Sr2ZnIn2 (Amm2) by r²SCAN → plasma frequency 4.65 eV, rms Fermi velocity 6.83 ×10⁵ m/s, resistivity times mean free path 16.5 ×10⁻¹⁶ Ω m², lowest plasma frequency 4.07 eV, highest plasma frequency 5.62 eV, resistivity times mean free path along best axis 11.3 ×10⁻¹⁶ Ω m²